Q: What does DFT-r2SCAN give for the 11 O atoms (those within 4 Å of the defect) at interstitial H (charge -1; as H on metal; nearest metals Zn at 1.6 Å, Zn at 1.7 Å, Zn at 2.8 Å, Zn at 3.1 Å and Zn at 3.2 Å) in amorphous Ga-Zn oxide (Ga:Zn = 1:5) (remark: not checked against measurements; a learned potential made the glass; usually not the lowest form at this charge; includes a lasting rearrangement of the glass; without the cell's charged background, about 0.2 eV higher per unit of positive charge)?
A: The average O 1s XPS binding-energy shift (initial-state approximation, referenced to the same atoms without the defect) is 0.01 eV.

Task: estimate the DFT-r2SCAN result for the 14 non-hydroxyl O atoms (those within 4 Å of the defect) at interstitial H (charge +1; as a hydroxyl; nearest metals Ga at 2.5 Å, In at 2.7 Å, In at 2.7 Å, Ga at 2.8 Å and In at 3.1 Å) in amorphous In-Ga-O with In:Ga = 1:1 (remark: not checked against measurements; a learned potential made the glass; without the cell's charged background, about 0.2 eV higher per unit of positive charge).
Answer: average O 1s XPS binding-energy shift (initial-state approximation, referenced to the same atoms without the defect) 0.04 eV

Task: estimate the DFT-r2SCAN result for the 21 non-hydroxyl O atoms (those within 4 Å of the defect) at an O vacancy holding two H (charge +2; as one H on metal and a hydroxyl; the missing O was bonded to 3 Ga; nearest metals Ga at 1.9 Å, Ga at 2.0 Å, Ga at 2.1 Å, Zn at 3.0 Å and Ga at 3.1 Å) in amorphous Ga-Zn oxide (Ga:Zn = 5:1) (remark: not checked against measurements; a learned potential made the glass; without the cell's charged background, about 0.2 eV higher per unit of positive charge).
Answer: average O 1s XPS binding-energy shift (initial-state approximation, referenced to the same atoms without the defect) 0.16 eV

Task: estimate the DFT-r2SCAN result for the 12 O atoms (those within 4 Å of the defect) at an O vacancy (charge +2; the missing O was bonded to 2 In and 1 Zn; nearest metals Zn at 1.5 Å, In at 2.1 Å, Zn at 2.7 Å, In at 2.9 Å and Zn at 3.1 Å) in amorphous In-Zn oxide (In:Zn = 2:1) (remark: not checked against measurements; a learned potential made the glass; without the cell's charged background, about 0.2 eV higher per unit of positive charge).
Answer: average O 1s XPS binding-energy shift (initial-state approximation, referenced to the same atoms without the defect) -0.12 eV

Q: What does DFT-r2SCAN give for the 12 non-hydroxyl O atoms (those within 4 Å of the defect) at interstitial H (charge -1; as a hydroxyl; nearest metals Ga at 2.3 Å, Ga at 2.5 Å, Ga at 2.6 Å, Ga at 2.7 Å and Ga at 2.9 Å) in amorphous In-Ga-O with In:Ga = 1:5 (remark: not checked against measurements; a learned potential made the glass; metals trap two of the electrons, and in HSE06 such forms are almost never as stable as charge +1; includes a lasting rearrangement of the glass; without the cell's charged background, about 0.2 eV higher per unit of positive charge)?
A: The average O 1s XPS binding-energy shift (initial-state approximation, referenced to the same atoms without the defect) is -0.23 eV.